When the (121) surface of VO (Pmmn) is calculated with r2SCAN+U, the surface energy is 1.98 J/m2.

When the (111) surface of Ba3LaIn4 (P4/mmm) is calculated with PBEsol, the surface energy is 0.61 J/m2.

We ran r2SCAN on the MoFe2B4 (110) surface (Immm) and found that its surface energy is 2.15 J/m2.

When the TaBSe (0001) surface (R-3m) is calculated with r2SCAN+rVV10, the surface energy is 0.21 J/m2.

We ran RPBE on the Ni3RhGe4 (012) surface (P2_1/m) (spin-paired calculation) and found that its surface energy is 1.03 J/m2.

When the Hg3CdTe4 (001) surface (I-42m) (different surface termination) is calculated with r2SCAN+rVV10, the surface energy is 0.59 J/m2.

We ran r2SCAN+rVV10 on the RbTlS4 (101) surface (P4/nbm) (remark: perhaps lowered by a distortion) and found that its surface energy is 0.30 J/m2.

We ran r2SCAN on the PbZn16Ti7O32 (021) surface (C2/m) and found that its surface energy is 1.09 J/m2.

We ran r2SCAN on the Ni2In3 (02-21) surface (P-3m1) (spin-paired calculation) and found that its surface energy is 1.21 J/m2.

We ran r2SCAN on the RbCu4S3 (103) surface (P4/mmm) (remark: perhaps lowered by a distortion) and found that its surface energy is 0.32 J/m2.

When the (102) surface of K2Hg3Ge2Se8 (Aea2) is calculated with r2SCAN+rVV10, the surface energy is 0.38 J/m2.

When the Nb3Si (310) surface (I-4) is calculated with r2SCAN, the surface energy is 2.36 J/m2.

We ran r2SCAN on the Mg3CdS4 (221) surface (P-43m) (remark: may be polar) and found that its surface energy is 0.87 J/m2.

We ran r2SCAN on the Hf6Zr3O (001) surface (Cmc2_1) and found that its surface energy is 1.96 J/m2.

We ran r2SCAN on the CsAg2BiS3 (210) surface (P2_1/c) and found that its surface energy is 0.23 J/m2.

We ran r2SCAN on the Fe5Co4Ge (010) surface (C2/m) and found that its surface energy is 2.41 J/m2.

We ran r2SCAN+rVV10 on the Mg2HgSe3 (310) surface (Cmc2_1) and found that its surface energy is 0.46 J/m2.

We ran r2SCAN on the (10-10) surface of ZrTe (P-6m2) and found that its surface energy is 1.29 J/m2.

We ran r2SCAN+rVV10 on the rock-salt TiC (100) surface (Fm-3m) and found that its surface energy is 2.07 J/m2. In experiments on TiC (Fm-3m), the mean surface energy is 1.19 J/m² (polycrystal).

We ran r2SCAN+rVV10 on the CaCdSb2 (301) surface (Pnma) and found that its surface energy is 0.62 J/m2.

When the Ag4SnSe5 (100) surface (P-1) is calculated with r2SCAN+rVV10 (remark: perhaps lowered by a distortion), the surface energy is 0.41 J/m2.

We ran r2SCAN+rVV10 on the La4Pb3 (100) surface (I-43d) and found that its surface energy is 1.03 J/m2.

When the Hf5Ge3 (11-22) surface (P6_3/mcm) is calculated with r2SCAN, the surface energy is 1.87 J/m2.

When the (021) surface of FeZr24W7N48 (Cm) is calculated with r2SCAN, the surface energy is 1.02 J/m2.